Computed values

r²SCAN predicts that the hop of a single Ti impurity into an adjacent Au vacancy in gold [No. 225] (d = 2.92 Å, Δ(x, y, z) = (0, 0.5, 0.5) in fractional coordinates) (remark: not checked against measurements; sensitive to the k-points; not relaxed in its magnetic state) has an energy barrier of 0.80 eV.
RPBE predicts that the hop of a single Mn impurity into an adjacent Nb vacancy in niobium [No. 229] (d = 2.86 Å, Δ(x, y, z) = (0.5, 0.5, 0.5) in fractional coordinates) (remark: not checked against measurements) has an energy barrier of 0.81 eV.
r²SCAN predicts that the jump of one solute Ge atom into a neighboring Ta vacancy in Ta [Im-3m] (2.86 Å jump with fractional vector 0.5, 0.5, 0.5) (remark: not checked against measurements) has an energy barrier of 0.49 eV.
RPBE gives the jump of one matrix silicon atom into an adjacent vacant silicon site in rhodium silicide [No. 62] (d = 2.66 Å, Δ(x, y, z) = (-0.37, -0.5, 0.11) in fractional coordinates) (remark: not checked against measurements) an energy barrier of 1.09 eV.
r²SCAN predicts that the hop of a single Cr impurity into an adjacent Cu vacancy in copper [No. 225] (d = 2.53 Å, Δ(x, y, z) = (0, 0.5, 0.5) in fractional coordinates) (remark: not checked against measurements) has an energy barrier of 0.58 eV.
GGA-PBEsol predicts that the hop of a single Mn impurity into an adjacent Mo vacancy in molybdenum [No. 229] (d = 2.73 Å, Δ(x, y, z) = (0.5, 0.5, 0.5) in fractional coordinates) (remark: not checked against measurements) has an energy barrier of 0.95 eV.
r²SCAN predicts that the jump of one matrix hafnium atom into an adjacent vacant hafnium site in hafnium monosilicide [No. 62] (d = 3.38 Å, Δ(x, y, z) = (0.15, 0.5, 0.5) in fractional coordinates) (remark: not checked against measurements) has an energy barrier of 4.09 eV.
r²SCAN gives the jump of one matrix silicon atom into an adjacent vacant silicon site in pentatungsten trisilicide [No. 140] (Si(4a) → Si(8h) jump, distance 3.79 Å, fractional displacement (0.33, -0.17, -0.25)) (remark: not checked against measurements) an energy barrier of 5.04 eV and an energy barrier of the reverse jump of 5.79 eV.
GGA-PBEsol gives the jump of one matrix yttrium atom into an adjacent vacant yttrium site in Al3Y [No. 194] (d = 4.29 Å, Δ(x, y, z) = (0.33, 0.67, 0.5) in fractional coordinates) (remark: not checked against measurements; may depend on the cell's size) an energy barrier of 4.43 eV.
RPBE gives the hop of a single Ga impurity into an adjacent Ru vacancy in ruthenium [No. 194] (d = 2.64 Å, Δ(x, y, z) = (0.33, 0.67, 0.5) in fractional coordinates) (remark: not checked against measurements) an energy barrier of 0.65 eV.
r²SCAN predicts that the jump of one host Al atom into a neighboring Al vacancy in RuAl [Pm-3m] (2.98 Å jump with fractional vector 1, 0, 0) (remark: not checked against measurements; not relaxed in its magnetic state) has an energy barrier of 2.51 eV.
RPBE gives the jump of one matrix copper atom into an adjacent vacant copper site in CuAl [No. 12] (Cu(4i) → Cu(4i), d = 2.63 Å, jump vector (-0.15, 0, -0.47) in units of a, b, c, β = 125°, nearest neighbor Al at 2.38 Å from the initial site and 2.49 Å from the final site) (remark: not checked against measurements) an energy barrier of 0.83 eV and an energy barrier of the reverse jump of 0.69 eV.
RPBE predicts that the hop of a single Zn impurity into an adjacent Ir vacancy in iridium [No. 225] (d = 2.72 Å, Δ(x, y, z) = (0, 0.5, 0.5) in fractional coordinates) (remark: not checked against measurements) has an energy barrier of 0.49 eV.
r²SCAN gives the jump of one matrix silicon atom into an adjacent vacant silicon site in platinum silicide [No. 62] (d = 3.61 Å, Δ(x, y, z) = (0, -1, 0) in fractional coordinates) (remark: not checked against measurements; the crystal distorts easily, so it may depend on the cell) an energy barrier of 1.31 eV.
GGA-PBEsol gives the jump of one matrix nickel atom into an adjacent vacant nickel site in dinickel silicide [No. 62] (diffusion step of 2.56 Å between Ni sites, from 4c (closest atom Si, 2.32 Å away) to 4c (closest atom Si, 2.29 Å away), displacement -0.13, 0, -0.35 in lattice coordinates) (remark: not checked against measurements) an energy barrier of 1.12 eV and an energy barrier of the reverse jump of 1.05 eV.
r²SCAN predicts that the jump of one host Rh atom into a neighboring Rh vacancy in Rh2Si [Pnma] (2.77 Å jump with fractional vector 0.32, -0.5, 0.13, from the 4c Rh site whose nearest neighbor is Si at 2.47 Å to the 4c Rh site whose nearest neighbor is Si at 2.39 Å) (remark: not checked against measurements) has an energy barrier of 0.89 eV and an energy barrier of the reverse jump of 0.93 eV.
r²SCAN predicts that the hop of a single Ta impurity into an adjacent W vacancy in tungsten [No. 229] (d = 2.74 Å, Δ(x, y, z) = (0.5, 0.5, 0.5) in fractional coordinates) (remark: not checked against measurements) has an energy barrier of 1.73 eV.
r²SCAN gives the jump of one host Si atom into a neighboring Si vacancy in TiSi2 [Cmcm] (2.38 Å jump with fractional vector 0, 0.12, 0.5, from the 4c Si site whose nearest neighbor is Si at 2.38 Å to an equivalent one) (remark: not checked against measurements) an energy barrier of 0.27 eV.
RPBE gives the jump of one matrix aluminum atom into an adjacent vacant aluminum site in Al6Re [No. 63] (Al(8g) → equivalent site, jump length 2.74 Å, fractional displacement (-0.36, 0, 0)) (remark: not checked against measurements) an energy barrier of 0.54 eV.
r²SCAN predicts that the jump of one solute V atom into a neighboring Rh vacancy in Rh [Fm-3m] (2.69 Å jump with fractional vector 0, 0.5, 0.5) (remark: not checked against measurements; not relaxed in its magnetic state) has an energy barrier of 1.60 eV.
r²SCAN gives the hop of a single Zr impurity into an adjacent Ag vacancy in silver [No. 225] (d = 2.9 Å, Δ(x, y, z) = (0, 0.5, 0.5) in fractional coordinates) (remark: not checked against measurements; may depend on the cell's size) an energy barrier of 0.51 eV.
GGA-PBEsol gives the jump of one host Si atom into a neighboring Si vacancy in Pt2Si [I4/mmm] (4.08 Å jump with fractional vector -0.5, 0.5, -0.5) (remark: not checked against measurements; the jump passes through an intermediate minimum) an energy barrier of 3.90 eV.
RPBE predicts that the jump of one matrix aluminum atom into an adjacent vacant aluminum site in ZrAl [No. 63] (d = 4.27 Å, Δ(x, y, z) = (0, 0, 1) in fractional coordinates) (remark: not checked against measurements; not relaxed in its magnetic state; another atom leaves its site on the way) has an energy barrier of 4.45 eV.
GGA-PBEsol predicts that the jump of one solute V atom into a neighboring Al vacancy in Al [Fm-3m] (2.83 Å jump with fractional vector 0, 0.5, 0.5) (remark: not checked against measurements; sensitive to the k-points; not relaxed in its magnetic state) has an energy barrier of 1.52 eV.